First-principles data

crystal  symmetry  system  method  remark  result
cubic CaCuBi  F-43m  (110) surface, 9.3 Å slab  optB88-vdW  doubtful: it includes the strain energy of another functional's geometry  surface energy 0.82 J/m2
rhombohedral SrCdAsI  R-3m  freestanding sheet, 2L  HSE06+D3  -  calculated band gap 1.45 eV
hexagonal Zr3TiWSi3  P-6c2  substitutional hafnium impurity at the zirconium site, substitution level 1/12  hybrid DFT (HSE06)  -  density of states within about 0.4 eV of the Fermi level 0.453 states/eV per atom
monoclinic Sc8P3S4  C2/m  -  hybrid DFT (HSE06)  -  density of states within about 0.4 eV of the Fermi level 0.319 states/eV per atom
tetragonal RuSi7Ge8  P-4m2  long dopant–dopant distance  DFT (PBEsol)  -  calculated gap between filled and empty levels 0.000 eV
cubic CaScZnGa  F-43m  -  DFT-LDA  -  calculated band gap 0.00 eV
CaSnTeO6  P312  (11-20) surface, 7.9 Å film  MACE-MPA-0+D3(BJ) (machine-learned potential)  -  surface energy 1.51 J/m2
monoclinic HfMoPt4Si6  Pm  neutral oxygen at an interstitial site, 24-atom cell, μi = μi(pure element)  DFT (PBEsol)  -  formation energy -1.49 eV